Computed values

compound  case  method  remark  result
germanium-doped ZrO2, antipolar orthorhombic phase (Pbca), dopant concentration 6.25% of cation sites  clamped to the polar phase's (111) plane at +1% biaxial strain, in its own lowest orientation, one quasi-random Zr30Ge2O64 cell  HSE06 on r²SCAN+rVV10 geometries  not checked against measurements  HOMO energy relative to the polar Pca2_1 film, anion-aligned 0.07 eV; CBM relative to the polar Pca21 film's CBM, anion-aligned -0.55 eV
hydroxylated monoclinic HfO2(-111), with 2.3 terminal OH and 2.3 bridging OH per nm²  reaction O-H* + SiMe2(NMe2)2 → O-SiMe2(NMe2)* + HNMe2 (first ligand exchange), 1.31 nm² cell  RPBE//r²SCAN+rVV10  not checked against measurements; other bonds change too  E_rxn (separated products vs. separated reactants) -0.54 eV; energy of the adsorbed products relative to the separated reactants, before desorption -0.18 eV; desorption energy of the gaseous product -0.35 eV
the second transition state in the aqueous cleavage of the Ge-O bond of Ge(OH)2F-OGe(OH)3 (a cluster model of GeO2) by H2O2 (keeping its O-O bond)  3 further explicit waters, etchant at 1 mol/L, associative path; at this point: H transfer  ωB97M-V/SMD//B3LYP-D4  -  Ge(central)–O(leaving) Wiberg index 0.49; IAO partial charge of the central Ge 1.76 e; IAO partial charge of the leaving oxygen atom -0.85 e
fluorinated monoclinic ZrO2(-111), with 18.0 F per nm²  reaction Zr* + 4 F* + 2 CH3OH(g) → Zr vacancy + ZrF2(OCH3)2(g) + 2 HF(g) at a top Zr atom (originally bonded to already come out onto the surface, 6.4 Å from its site, and has 6 F), in a rebuilt form of the surface, 1.33 nm² cell  RPBE//r²SCAN+rVV10  r2SCAN+rVV10 missed its lab check on which materials etch; the surface has many rebuilt forms, and lower ones may exist; the surface is metastable, as it has a lower form  ΔE_overall per atom removed 1.82 eV
gas-phase reaction InH2(OEt) → InH3 + MeCHO  -  transition-state theory on PBE0-D3(BJ)  not checked against measurements; the saddle lies below the separated products  base-10 logarithm of the high-pressure limiting rate constant (in s⁻¹) at 200 °C 1.3; base-10 logarithm of the high-pressure limiting rate constant (in s⁻¹) at 300 °C 3.4; base-10 logarithm of the high-pressure limiting rate constant (in s⁻¹) at 400 °C 4.8
the reaction CH3C(CH2)OH* → CH3C(CH)OH* + H* on Al/Co-terminated CoAl(110)  -  r²SCAN+rVV10//rev-vdW-DF2  not checked against measurements; the slab's lower magnetic state isn't used  reaction energy for separately adsorbed reactants and products -0.36 eV
ZrB2(0001)/w-Al0.75Sc0.25N(0001)/ZrB2(0001) junction in short circuit with B termination of both electrodes  8 cation planes thick, ordered alloy with zigzag chains of the rarer cation, AlB2-type ZrB2 strained to fit the film, abrupt single-domain model  r²SCAN+rVV10  not checked against measurements  out-of-plane polarization at the film center normalized to the bulk value 104 %
reaction Ru(tmm)(CO)3(g) + 4 (CH3)2NNH2(g) → Ru(s) + 4 CH3NCH2(g) + 4 HCN(g) + 3 CO(g) + 7 H2(g)  tmm: trimethylenemethane  rev-vdW-DF2  this method missed its lab check, putting depositions too far uphill  ΔE_rxn (electronic) 9.69 eV; reaction free energy ΔG(T = 200 °C, p_i = 1 bar for each gas) -1.44 eV; reaction free energy ΔG(T = 300 °C, p_i = 1 bar for each gas) -3.31 eV; reaction free energy ΔG(T = 400 °C, p_i = 1 bar for each gas) -5.19 eV
elementary step cyclo[CH2CH2CH2CHCH]_ads → cyclo[CH2CH2CHCHCH]_ads + H_ads at the Al-terminated Al3Ta(110) surface  -  harmonic transition-state theory on RPBE//rev-vdW-DF2  the reactant is unbound in this method, so this means little  log₁₀ of the forward rate constant k_f (s⁻¹) at 200 °C 1.3; log₁₀ of the forward rate constant k_f (s⁻¹) at 300 °C 3.4; log₁₀ of the forward rate constant k_f (s⁻¹) at 400 °C 4.8
gas-phase dissociative electron attachment e⁻ + WPhF5 → WF5 + Ph⁻  -  B2GP-PLYP-D3(BJ)//ωB97X-D3(BJ)  not checked against measurements  thermochemical threshold at 0 K 1.62 eV
the gas-phase reaction MoCl4(thf)2 → MoCl3(thf)2 + Cl  thf: tetrahydrofuran  PBE0-D3(BJ)  -  R(Mo-Cl_LG) in the reactant, LG = leaving group 2.358 angstrom; sum of Wiberg-Mayer bond orders to the leaving ligand 0.71; k_rel (relaxed force constant) of the bond undergoing dissociation 158 N/m; QTAIM charge of the leaving ligand in the reactant -0.60 e; bond snapping energy (electronic, unrelaxed fragments) 342 kJ mol⁻¹
polar orthorhombic (Pca21) Hf0.5Zr0.5O2 with Cr on 12.5% of the cation sites and compensating vacancies on 3.12% of the O sites  stress-free, one quasi-random Hf14Zr14Cr4O62 cell, single domain, axis 1 the long one and 3 along the polarization as counted from fluorite  DFT-LDA  not checked against measurements  elastic tensor component C44 82 GPa; elastic tensor component C55 72 GPa; elastic tensor component C66 117 GPa
fcc-Rh(111) with post-deposition-annealed N, 8.0 atoms/nm² placed at random  mean of 2 samples, 100 Å² surface cell  r²SCAN + Boltzmann transport  this method missed its lab check  diffuse scattering fraction 1 - p (0 for specular scattering) 0.799; (ρ_film − ρ_0)·t/2 for a thick film with two identical surfaces 4.15 μΩ cm nm
Zr(NMe2)4 adsorbed on bare W(110)  coverage 0.88 per nm², intact  r²SCAN+rVV10  this method missed its lab check; at best metastable, as a reacted form is lower in r2SCAN+rVV10  E_ads (negative for stable adsorption) -4.16 eV
CHCCCH adsorbed on the Mo(321) surface  -  rev-vdW-DF2  -  ΔE_ZPE upon adsorption 0.02 eV; Bader charge on the adsorbate (net) -1.93 e; ΔWF on adsorption, 1.11 nm² per adsorbate -0.15 eV; maximum harmonic vibrational wavenumber of the adsorbate 3048 cm-1
3C polytype of SiC (F-43m) in which antimony substitutes for 1.56% of the silicon atoms (7.6×10²⁰ dopants per cm³)  periodic array of neutral dopants, at the undoped r2SCAN lattice, no spin-orbit coupling  LAK on r²SCAN geometries  the same calculation in HSE06 missed its lab check  Fermi level relative to the valence band maximum 2.503 eV; electron conductivity effective mass 0.352 m_0; ω_p (unscreened) 1.72 eV
electron-impact cracking of Fe(C4H6)(CO) gas to Fe(C4H6)⁺ + CO + 2e⁻  ligand: butadiene  r²SCAN-D4//ωB97X-D3(BJ)  not checked against measurements  thermochemical threshold at 0 K 8.80 eV
gas-phase reaction TaCl5(SMe2) → TaCl5 + Me2S  -  PBE0-D3(BJ)  -  R(Ta-S_LG) in the reactant, LG = leaving group 2.734 angstrom; sum of Wiberg-Mayer bond orders to the leaving ligand 0.39; k_rel (relaxed force constant) of the bond undergoing dissociation 69 N/m; QTAIM charge of the leaving ligand in the reactant 0.15 e; bond snapping energy (electronic, unrelaxed fragments) 136 kJ mol⁻¹
an adlayer of OH on Al-terminated θ-CuAl2(001)  1.46 nm² cell  r²SCAN+rVV10//rev-vdW-DF2  not checked against measurements; the surface itself rearranges; may be far too high, as forms that rebuild the surface were set aside  adsorbate formation energy averaged over the layer, 13.7 nm⁻², with chemical potentials set by H2O(g) and H2(g) -1.69 eV; adsorbate formation energy averaged over the layer, 15.1 nm⁻², with chemical potentials set by H2O(g) and H2(g) -1.63 eV
gas-phase dissociative ionization e⁻ + n-C4F9 → C2F5⁺ + C2F4 + 2 e⁻  parent molecule: nonafluorobutyl radical  r²SCAN-D4//ωB97X-D3(BJ)  not checked against measurements  thermochemical threshold at 0 K 10.89 eV
gas-phase dissociative ionization e⁻ + AuCl(PMe3) → Au(PMe3)⁺ + Cl + 2 e⁻  -  r²SCAN-D4//ωB97X-D3(BJ)  not checked against measurements  thermochemical threshold at 0 K 10.33 eV
gas-phase reaction WOI → WO + I  -  a collision-limit estimate on ωB97M-V//PBE0-D3(BJ) with Lindemann falloff  not checked against measurements; spin-orbit coupling is treated only roughly; a ground state's spin is unsure  common logarithm of an upper bound to k in s⁻¹ at 300 °C, N2 bath gas at 100 Pa -16.3
a-InGaZnO4 model prepared by cooling at 3 K/ps  Ga atom (bonded to 5 O; 3.31 Å from the defect) at an O vacancy holding one H (charge +1; as H on metal; the missing O was bonded to 1 In, 1 Ga and 2 Zn; nearest metals Zn at 1.8 Å, In at 2.2 Å, Zn at 2.3 Å, Zn at 3.0 Å and Ga at 3.1 Å)  r²SCAN  such values missed their lab check; a learned potential made the glass  ⁷¹Ga NMR quadrupolar coupling parameter C_Q 7.6 MHz; quadrupolar asymmetry parameter η_Q 0.48
bare Ir(111)  surface Ir atom (bonded to 9 Ir, and to Co of the adsorbate; level with the adsorbate-free surface's top heavy atom) beside intact adsorbed CoCp(CO)2, coverage 0.98 per nm²  r²SCAN+rVV10  partly dissociated, with a bond stretched by over 18%; at best metastable, as a reacted form is lower  minimum Ir–Ir bond length 2.69 angstrom; length of the longest iridium–iridium bond 2.75 angstrom; interatomic distance of the Ir-Co bond (substrate to adsorbate) 2.98 angstrom